Rb2CuNiCl6 in P-3m1, +2% biaxial strain in the (0001) plane by r2SCAN -> unit-cell parameter a 7.099 Å, c 5.873 Å, volumetric mass density 3.277 g/cm3, average nearest-neighbor distance ⟨dNN⟩ 2.639 Å, shortest center-to-vertex distance in the Cl coordination polyhedron 2.408 Å, longest Cl–X distance (X = first-shell neighbor) 2.430 Å
Pt₅Zn₃ in #65 by WC -> electronic density of states near the Fermi level (within about 0.2 eV) 0.550 states/eV per atom
ScSb3Se4TeS in Pm, at 4.5 GPa by HSE06+D3 -> unit-cell parameter a 6.839 Å, b-axis lattice constant 3.888 Å, c 9.489 Å, volumetric mass density 6.014 g/cm3, average nearest-neighbor distance ⟨dNN⟩ 2.662 Å, shortest center-to-vertex distance in the Sc coordination polyhedron 2.677 Å
BaAg₂As₂ in #139, +1.6% strain applied along the [001] axis by r2SCAN -> 589 nm reflectivity 37.77 %, index of refraction n for 589 nm light 2.876, 589 nm extinction coefficient 1.861, index of refraction n for 193 nm light 1.390, 193 nm extinction coefficient 1.773
Hf3Si3N8 in C2, +0.5% biaxial strain in the (001) plane by PBEsol -> average volume per atom 11.6 Å³ per atom
ordered In₀.₂Ga₀.₈N in #8, pressure: 1.5 GPa by r2SCAN -> electron effective mass m* 0.14 m_0
BaFeSeO₆ in #5, parallel spin alignment by PBEsol -> unit-cell parameter a 4.926 Å, b-axis lattice constant 8.532 Å, c 5.724 Å, volumetric mass density 5.082 g/cm3, average nearest-neighbor distance ⟨dNN⟩ 1.925 Å
CO2 in Pa-3, at 6 GPa by HSE06+D3 -> calculated lowest direct bandgap 9.085 eV, direction-averaged hole mass mh (harmonic mean) 3.024 m_0
C₁₀H₈Br₂F₂Sb₂Ni in #2 by PBEsol+DMFT -> largest persistent d-electron local moment in the paramagnet 0.874 μ_B, instantaneous d-shell moment (maximum over sites) 1.222 μ_B, quasi-particle mass in units of the bare band mass 2.492
ordered MnCo₂Ge₀.₇₅Si₀.₂₅ in #166 by r2SCAN -> enthalpy of formation -0.35 eV per atom
MgCu2-type ZrZn₂ by mBEEF -> electronic density of states near the Fermi level (within about 0.2 eV) 1.253 states/eV per atom
Sb₂O₃ in #186 by r2SCAN -> electron effective mass m* 0.46 m_0
HfZrO4 in P-4m2, -1.2% biaxial strain in the (001) plane by r2SCAN -> strain energy 6.742 meV per atom, direction-averaged in-plane stress σip (positive for tension) -7.560 GPa
PuGa₃ in #221 by HSE03 -> magnetic moment per atom 0.00 μ_B/atom
NiTaNb2W4 in C2/m by r2SCAN -> average nearest-neighbor distance at the 8-coordinate Ni site 2.753 Å
ordered Mg₀.₂₅Hg₀.₇₅S in #160, (0001) biaxial strain, ε = +0.8% by MS0 -> average volume per atom 25.4 Å³ per atom
CaSnN₂ in #129 by PBEsol -> average volume per atom 15.6 Å³ per atom
HfFe₂ in #227, tetrahedral spin order by WC -> magnetic moment per atom 0.00 μ_B/atom; vs observed: HfFe2 (MgCu2 type, Fd-3m): saturation moment per atom = 0.973 μB
D019 Mn₃Ga in #194 by r2SCAN -> bulk modulus B0 53 GPa
CaInF₆ in #225, (001) biaxial strain, ε = +1.5% by r2SCAN -> average volume per atom 20.7 Å³ per atom
ordered Cd₀.₅Zn₀.₅S₀.₇₅Se₀.₂₅ in #160 by PBEsol -> electron effective mass m* 0.12 m_0
SrIn₂As₂ in #166 by LDA -> enthalpy of formation -0.69 eV per atom
Ga₂Te₃ in #70 by PBEsol -> volumetric mass density 6.592 g/cm3, average nearest-neighbor distance ⟨dNN⟩ 2.757 Å, unit-cell parameter a 7.776 Å, b-axis lattice constant 11.34 Å, c 23.87 Å, average nearest-neighbor distance at the 6-coordinate Ga site 2.831 Å; vs observed: Ga2Te3 (sphalerite, F-43m): density = 5.75 g/cm³
LiH4PCO3 in P21/c by LDA (remark: doubtful) -> direction-averaged hole mass mh (harmonic mean) 3.972 m_0